{"compound": "LuGaTe₂", "space_group": "Fd3̄m", "method": "r2SCAN", "density [g/cm³]": 6.87, "energy above competing phases [meV/atom]": 113, "cohesive energy [eV/atom]": 3.90}
{"compound": "Li₂BiSeBr₃", "space_group": "P3m1", "method": "r²SCAN+D4", "density [g/cm³]": 4.60, "energy above competing phases [meV/atom]": 27}
{"compound": "Y₂CoRhB₄", "space_group": "P2₁/m", "method": "r2SCAN", "density [g/cm³]": 6.63, "cohesive energy [eV/atom]": 6.02, "states at Fermi level [per eV per atom]": 0.146}
{"compound": "Li₅VO₂F₄", "space_group": "P31m", "system": "spin polarisation off", "method": "r²SCAN+U", "density [g/cm³]": 3.32}